Simulation summary

## trigonal gallium scandium aluminum nitride (Ga3ScAl2N6) (P31m), (10-10) facet, 4.8 Å film
GGA-PBEsol results
CBM depth below vacuum: 4.04 eV

## In2TeSe (R3m), sheet, 2 layers
PBE+D3(BJ) results
CBM depth below vacuum: 4.34 eV

## Mg2PBr (R3m), (11-20) surface, 16.9 Å film
PBE0@PBE results
CBM depth below vacuum: 3.66 eV

## monoclinic scandium aluminum gallium nitride (Sc4AlGaN6) (C2/m), (010) facet, 13.8 Å film
GGA-PBEsol results
CBM depth below vacuum: 2.79 eV

## orthorhombic gallium aluminum antimonide (Ga2AlSb3) (Imm2), (100) facet, 4.3 Å film
HSE results
CBM depth below vacuum: 3.51 eV

## monoclinic scandium indium gallium nitride (Sc3In2GaN6) (C2/m), (100) facet, 4.8 Å film
r²SCAN results
CBM depth below vacuum: 3.99 eV

## Ga3Te2S, sheet
r²SCAN results
CBM depth below vacuum: 3.49 eV

## (11-20) trigonal AlGaNP surface (P3m1), 8.9 Å film
rSCAN results
CBM depth below vacuum: 4.57 eV

## monoclinic BiSbSeTe2 (C2/m), two-dimensional structure, 1 layer
PBE+D3(BJ) results
CBM depth below vacuum: 4.36 eV

## ScGaN2 (R-3m), (10-10) surface, 4.5 Å film
GGA-PBEsol results
CBM depth below vacuum: 3.02 eV

## hexagonal HfSSe (P63mc), two-dimensional structure, 3 layers
PBE+D3(BJ) results
remark: doubtful
CBM depth below vacuum: 5.65 eV

## PbSnSSe (R3m), (11-20) surface, 8.4 Å film
GGA-PBEsol results
CBM depth below vacuum: 3.60 eV

## orthorhombic scandium aluminum indium nitride (Sc4AlInN6) (Cmmm), (010) facet, 20.2 Å film
RPBE results
CBM depth below vacuum: 3.18 eV

## GeSiO4 (C2221), (110) surface, 15.2 Å film
vdW-DF2 results
CBM depth below vacuum: 4.66 eV

## trigonal gallium aluminum arsenide (GaAlAs2) (P3m1), (11-20) facet, 8.0 Å film
r²SCAN results
CBM depth below vacuum: 3.80 eV

## BeO (P42/mnm), (001) surface, 9.4 Å film
GGA-PBEsol results
CBM depth below vacuum: 1.55 eV
experiment: BeO (P63mc): electron affinity = 1.5 eV

## hexagonal barium copper phosphide (BaCuP) (P63/mmc), (11-20) facet, 8.2 Å film
GGA-PBE results
CBM depth below vacuum: 2.12 eV

## (010) monoclinic B4N3P surface (Cm), 6.8 Å film
GGA-PBEsol results
CBM depth below vacuum: 4.57 eV

## Gd2O2Se (I4/mmm), (101) surface, 7.3 Å film
GGA-PBEsol results
CBM depth below vacuum: 2.38 eV

## BN (P-6m2), sheet, 2 layers
HSE results
remark: doubtful
CBM depth below vacuum: 0.86 eV
experiment: BN (cubic, F-43m): electron affinity = -0.3 eV

## (100) orthorhombic GeSi surface (Pmma), 11.9 Å film, hydrogen-capped
GGA-PBE results
CBM depth below vacuum: 3.51 eV

## orthorhombic magnesium cadmium oxide (Mg2CdO3) (Immm), (010) facet, 6.7 Å film
GGA-PBE results
CBM depth below vacuum: 3.28 eV

## HfTiO4 (P21), (100) surface, 14.8 Å film
WC results
CBM depth below vacuum: 4.98 eV

## (110) zinc-blende MgSe surface, 6.3 Å film
GGA-PBEsol results
CBM depth below vacuum: 3.36 eV